* In-Ga-O in the amorphous phase (In:Ga at. ratio 1:1), O atom (bonded to 2 In and 1 Ga; 2.61 Å from the defect) at an O vacancy holding one H (charge -1; as H on metal; the missing O was bonded to 1 In and 2 Ga; nearest metals In at 1.5 Å, Ga at 1.7 Å, Ga at 2.7 Å, Ga at 3.5 Å and In at 3.7 Å): r2SCAN (remark: not checked against measurements; a learned potential made the glass; metals trap two of the electrons, and in HSE06 such forms are almost never as stable as charge +1; without the cell's charged background, about 0.2 eV higher per unit of positive charge; with the core hole its sign may differ) O 1s binding energy shift without final-state effects, relative to the O average in the defect-free film 0.32 eV, change in the atom's initial-state O 1s binding energy on introducing the defect 0.77 eV